Calculated properties

Crystal & System & Theory & Remark & O-O bond length [Å] & Highest harmonic wavenumber of the defect's atoms, with the host held [cm-1] & Mean Bader charge of that O [e] \\
\hline
interstitial O in amorphous Ga-Zn-O with an Ga/Zn atomic ratio of 2/1 & charge 0, as a peroxide ion, with O bonded to Ga at 1.90 Å, and O bonded to Zn at 2.05 Å, Zn at 2.08 Å, Ga at 2.19 Å & r²SCAN & a learned potential made the glass & 1.493 & 855 & -0.71 \\